Calculated properties

At the r2SCAN level, a neutral Se-site vacancy (next to 1 Ag and 3 In) in AgIn4SbSe8 [R3m] (28-atom simulation cell) shows a mean outward shift of the defect site's first shell of neighbours of 0.336 Å and a largest shift of a host atom of 0.610 Å.
At the r2SCAN+rVV10 level, a neutral Sn-site vacancy (site 3 of 3) in Ge4SSe7Sn4 [Pm] (32-atom simulation cell) shows a mean outward shift of the defect site's first shell of neighbours of 0.033 Å and a largest shift of a host atom of 0.643 Å.
At the r2SCAN level, a neutral Mn vacancy (10-fold site) in YMn8Fe4 [I4/mmm] (26-atom cell) shows a mean outward shift of the defect site's first shell of neighbours of -0.020 Å and a largest shift of a host atom of 0.136 Å.
At the HSE06 level, a neutral Au-on-Br antisite defect in AuBa2BrO2 [R-3m] (24-atom simulation cell) shows a mean outward shift of the defect site's first shell of neighbours of 0.003 Å and a largest shift of a host atom of 0.009 Å.
According to PBEsol, a neutral Ag-on-La antisite defect in AgLaSe3Sr [C2/m] (36-atom simulation cell) has a mean outward shift of the defect site's first shell of neighbours of -0.028 Å and a largest shift of a host atom of 0.736 Å.
According to r2SCAN, a neutral As-site vacancy (site 1 of 6) in Al6As6GaSb [R3m] (42-atom simulation cell) has a mean outward shift of the defect site's first shell of neighbours of -0.313 Å and a largest shift of a host atom of 0.347 Å.
According to r2SCAN, a neutral Ni-site vacancy in Al5Ni [I4/mcm] (48-atom simulation cell) has a mean outward shift of the defect site's first shell of neighbours of -0.012 Å and a largest shift of a host atom of 0.051 Å.
According to r2SCAN, a neutral Sb-on-Se antisite defect in CrSbSe [P213] (24-atom simulation cell) has a mean outward shift of the defect site's first shell of neighbours of 0.085 Å and a largest shift of a host atom of 0.087 Å.